First-principles data

| compound | space group | functional | result |
|---|---|---|---|
| MnNiZn | Imm2 | r2SCAN | elastic constant (C11) 183 GPa; elastic constant (C12) 136 GPa; elastic constant (C13) 82.9 GPa; elastic constant (C22) 168 GPa; elastic constant (C23) 129 GPa; elastic constant (C33) 179 GPa |
| Y2Rh2Zn3 | C2/m | r2SCAN | elastic constant (C11) 143 GPa; elastic constant (C12) 76.6 GPa; elastic constant (C13) 69.9 GPa; elastic constant (C22) 164 GPa; elastic constant (C23) 105 GPa; elastic constant (C33) 126 GPa |
| LaRh2Sn | P6_3/mmc | r2SCAN | elastic constant (C11) 156 GPa; elastic constant (C12) 83.1 GPa; elastic constant (C13) 58.5 GPa; elastic constant (C33) 120 GPa; elastic constant (C44) 26.2 GPa |
| KSr(BH4)3 | Pna2_1 | r2SCAN | elastic constant (C11) 27.5 GPa; elastic constant (C12) 6.9 GPa; elastic constant (C13) 9.3 GPa; elastic constant (C22) 22.3 GPa; elastic constant (C23) 9.9 GPa; elastic constant (C33) 29.0 GPa |
| V3FeAs4 | Pm | r2SCAN | elastic constant (C44) 61.2 GPa; elastic constant (C55) 109 GPa; elastic constant (C66) 111 GPa; elastic constant (C15) 2.3 GPa; elastic constant (C25) -1.5 GPa; elastic constant (C35) 6.4 GPa |
| Ca3Ir4Si4 | I-43m | r2SCAN | elastic constant (C11) 233 GPa; elastic constant (C12) 101 GPa; elastic constant (C44) 55.6 GPa |
| AuSn2S | R-3m | r2SCAN | elastic constant (C11) 85.6 GPa; elastic constant (C12) 42.9 GPa; elastic constant (C13) 60.4 GPa; elastic constant (C33) 118 GPa; elastic constant (C44) 36.1 GPa; elastic constant (C14) 13.7 GPa |
| Mn4Co5Zn | P4/mmm | r2SCAN | elastic constant (C11) 286 GPa; elastic constant (C12) 142 GPa; elastic constant (C13) 142 GPa; elastic constant (C33) 266 GPa; elastic constant (C44) 136 GPa; elastic constant (C66) 147 GPa |
| Zr5Ru | C2/m | r2SCAN | elastic constant (C44) 46.5 GPa; elastic constant (C55) 48.9 GPa; elastic constant (C66) 49.8 GPa; elastic constant (C15) -3.2 GPa; elastic constant (C25) -3.9 GPa; elastic constant (C35) 15.7 GPa |
| Y3MgFe | C2/m | r2SCAN | elastic constant (C11) 85.2 GPa; elastic constant (C12) 23.1 GPa; elastic constant (C13) 26.9 GPa; elastic constant (C22) 57.8 GPa; elastic constant (C23) 29.8 GPa; elastic constant (C33) 78.2 GPa |
| A15 V3As | - | r2SCAN | elastic constant (C11) 403 GPa; elastic constant (C12) 111 GPa; elastic constant (C44) 102 GPa |
| Nd2ZrSe5 | Pnma | r2SCAN | elastic constant (C11) 97.5 GPa; elastic constant (C12) 60.3 GPa; elastic constant (C13) 40.1 GPa; elastic constant (C22) 137 GPa; elastic constant (C23) 54.1 GPa; elastic constant (C33) 120 GPa |